crystal	system	theory	remark	result
α-cristobalite SiO2(101) surface with 4.9 single silanols/nm²	etch step (*O)3SiF + HF(g) + iPrOH(g) → (*O)2SiF2 + *OH + CH3(CH(CH3)(OH))(g) (HF breaking the Si-O back bond, with iPrOH as the proton's relay), A_cell = 1.63 nm²	HSE06-D3(BJ)//r2SCAN+rVV10 with a CCSD(T) cluster correction	r2SCAN+rVV10 missed its lab check on barriers; a higher saddle may lie on the way; a lower path may exist	E_a (from the adsorbed state) 1.59 eV; ΔE‡ measured from the separated reactants 0.28 eV; reverse activation energy relative to the adsorbed products 0.80 eV
otherwise adsorbate-free Si(001)-(2×1)	reaction SH* → S* + H* (decomposition of an adsorbed fragment; the group's H moves to a surface Si atom that is two bonds from its site, and its S atom bonds to a surface Si atom that is two bonds from its site) at the two atoms of one dimer (Si-SH and Si-H), in-plane supercell area 2.36 nm²	r2SCAN+rVV10	this method missed its lab check on barriers; a spin crossing wasn't calculated	activation barrier relative to the start of the reaction pathway 0.70 eV
Si0.5Ge0.5(100)(2×1) with two H per dimer (one on each atom)	etch step F2(g) → F (on the site's neighbour Ge) + F (on the site's neighbour Ge), with the surface's Ge-Ge parted (the first reaction of F2 near the Si-Ge back bond of (*Ge)(*GeH)(*Si)SiH), at a site with one Si that starts bonded to H at 1.49, Si at 2.36, Ge at 2.40 and Ge at 2.45 Å, 1.22 nm² cell	r2SCAN+rVV10	this method missed its lab check on barriers; another bond may react more easily; no saddle was found; one random arrangement of the alloy	E_a from the start of the path 0.00 eV